First-principles data

Crystal & Method & Adsorbate N–H bond length [Å] \\
\hline
adsorbed Mo(HCl)(NH$_{2}$)Cl$_{3}$ on β-phase Mo$_{2}$N(001) with a mixed Mo–N termination & rev-vdW-DF2 & 1.03 \\